{"compound": "rhodochrosite (MnCO3)", "space_group": "R-3c, rhombohedral", "method": "r²SCAN", "lattice parameter along the a axis [angstrom]": 4.775, "c-axis length [angstrom]": 15.51, "experiment": "a = 4.768, c = 15.635 Å (calcite type)"}
{"compound": "Si4GeC3", "space_group": "Cm", "system": "neutral Si-on-Ge antisite, 32-atom cell, from the pure elements", "method": "PET-OMAD-S (machine-learned potential)", "ΔE_f [eV]": -0.3}
{"compound": "Mg1 N2 Si1", "space_group": "R-3m, rhombohedral", "system": "(11-20) surface, d_slab = 8.5 Å", "method": "r²SCAN", "ionisation energy [eV]": 4.8}
{"compound": "Al1 Bi1 O6 Sc2", "space_group": "R-3, rhombohedral", "method": "AM05", "ΔE_f [eV/atom]": -2.7}
{"compound": "YCd4SbS2O2", "space_group": "P4/mmm", "method": "PBE", "DOS near E_F (about ±0.4 eV) [states/eV per atom]": 0.160}
{"compound": "ordered Ge0.125Si0.875", "space_group": "Fmm2, orthorhombic", "method": "r²SCAN", "theoretical bandgap energy [eV]": 0.7}
{"compound": "Mo1 S4 Ta1", "space_group": "Pm, monoclinic", "system": "sheet, 2-layer", "method": "PBE", "work function Φ [eV]": 6.0}
{"compound": "Gd1 S1", "space_group": "Fm-3m, cubic", "system": "(110) surface, d_slab = 7.8 Å", "method": "r²SCAN", "remark": "not the ground state", "theoretical bandgap energy [eV]": 0.0}
{"compound": "Zn4HfZr3O12", "space_group": "R3", "method": "PBEsol", "hole conductivity effective mass (directional harmonic mean) [m_0]": 2.815, "mixing energy relative to ZnZrO3 and ZnHfO3 in the R3c structure [meV per atom]": 0.362}
{"compound": "As1 In3 P2", "space_group": "P3m1, trigonal", "system": "(11-20) surface, d_slab = 8.4 Å", "method": "r²SCAN", "CBM depth below vacuum [eV]": 3.9}
{"compound": "fluorite-type CoSi2", "space_group": "Fm-3m", "system": "(110) surface, 5.7 Å film", "method": "PBEsol", "DOS near E_F (about ±0.2 eV) [states/eV per atom]": 0.484}
{"compound": "γ′-NbCo3", "method": "r²SCAN", "DOS near E_F (about ±0.4 eV) [states/eV per atom]": 0.836}
{"compound": "trigonal Te", "space_group": "P3_121, trigonal", "system": "(0001) surface, d_slab = 6.0 Å", "method": "PET-OMat-S (machine-learned potential)", "specific surface energy [J/m^2]": 0.2}
{"compound": "O2 Zr1", "space_group": "Pca2_1, orthorhombic", "system": "(010) surface, d_slab = 10.2 Å", "method": "MACE-MPA-0 (machine-learned potential)", "specific surface energy [J/m^2]": 1.4, "experiment": "O2 Zr1 (phase not stated): mean surface energy 0.6 J/m²"}
{"compound": "HfSSe", "space_group": "C2/m", "method": "PET-OMat-S+D3(BJ) (machine-learned potential)", "ΔE_f [eV/atom]": -1.5}
{"compound": "Ag8S3O", "space_group": "F-43m", "method": "PBEsol", "mass density [g/cm^3]": 5.824, "mean distance to the closest neighbouring atom [angstrom]": 2.202, "lattice parameter along the a axis [angstrom]": 10.36, "average distance between O and its 4 nearest neighbours [angstrom]": 2.121, "average distance between S and its 4 nearest neighbours [angstrom]": 2.284}
{"compound": "O2 Th1", "space_group": "Pnma, orthorhombic", "method": "r²SCAN", "lattice parameter along the a axis [angstrom]": 6.156, "lattice constant b [angstrom]": 3.765, "c-axis length [angstrom]": 7.109}
{"compound": "Hf1 O4 Si1", "space_group": "Cmmm, orthorhombic", "system": "phosphorus substitutional on oxygen (next to 1 Si), x_P = 6.25%", "method": "HSE06+D3(BJ)-ATM", "remark": "doubtful", "theoretical width of the largest electronic gap close to E_F [eV]": 1.748, "experiment": "undoped Hf1 O4 Si1 (amorphous): band gap 6.0 eV"}
{"compound": "ferroelectric LiNbO3", "space_group": "R3c, rhombohedral", "system": "(11-20) surface, d_slab = 10.3 Å", "method": "PBEsol", "theoretical bandgap energy [eV]": 3.1, "experiment": "bulk LiNbO3 (R3c): optical gap 3.8 eV (single crystal, approximate, absorption edge at 330 nm)"}
{"compound": "2H-Si", "system": "(10-11) surface, hydrogen-terminated film, 10.3 Å thick", "method": "HSE06@PBE", "ionisation energy [eV]": 5.0}
{"compound": "HfZrTi2Nb2N6", "space_group": "C2", "method": "LDA (VWN)", "DOS near E_F (about ±0.4 eV) [states/eV per atom]": 0.393}
{"compound": "Ir1 Na1 O6 Sr3", "space_group": "R-3c, rhombohedral", "method": "PW91", "magnetization M [μB/atom]": 0.2}
{"compound": "C2 Si1 Ti1", "space_group": "P3m1, trigonal", "method": "MACE-MPA-0+D3(BJ) (machine-learned potential)", "second-order elastic constant C44 [GPa]": 44.20}
{"compound": "ordered Mg0.25Cd0.25Zn0.5O", "space_group": "Pm, monoclinic", "method": "PBE", "G_Hill [GPa]": 34.46, "aggregate Young's modulus Y (VRH) [GPa]": 93.89}
{"compound": "Mo1 N2 Ti1", "space_group": "P-3m1, trigonal", "system": "(10-10) surface, d_slab = 4.9 Å", "method": "PBEsol", "DOS near E_F (about ±0.2 eV) [states/eV per atom]": 0.558}
{"compound": "PtSnS", "space_group": "P213", "system": "(001) surface, 12.2 Å film", "method": "PBE", "work function Φ [eV]": 4.5}
{"compound": "S1 Se1 Sn1", "space_group": "C2/m, monoclinic", "system": "sheet, 2-layer", "method": "r2SCAN+rVV10", "CBM depth below vacuum [eV]": 5.3}
{"compound": "F2 Na1 Tl1", "space_group": "R-3m, rhombohedral", "system": "(11-20) surface, d_slab = 7.0 Å", "method": "PBE", "CBM depth below vacuum [eV]": 2.2}
{"compound": "In1 N5 Sc2 Y2", "space_group": "I4/mmm, tetragonal", "system": "(110) surface, d_slab = 4.8 Å", "method": "SevenNet-0 (machine-learned potential)", "specific surface energy [J/m^2]": 0.8}
{"compound": "Mo", "method": "r²SCAN", "DOS near E_F (about ±0.2 eV) [states/eV per atom]": 0.572, "Fermi-surface average of v_F [10⁵ m/s]": 8.261}
{"compound": "Ni2 Pd3 Pt1 Si3", "space_group": "Amm2, orthorhombic", "system": "(010) surface, d_slab = 21.1 Å", "method": "PW91", "remark": "doubtful: it includes the strain energy of another functional's geometry", "specific surface energy [J/m^2]": 1.7}
{"compound": "ScInAl2N4", "space_group": "I-4", "system": "Cd substituting for Al (site 1 of 2), under -1% of biaxial strain in the (001) plane, 25% Cd", "method": "PBEsol", "total magnetic moment per cell [Bohr magnetons]": 0.992, "largest local magnetic moment (spin contribution) [Bohr magnetons]": 0.148}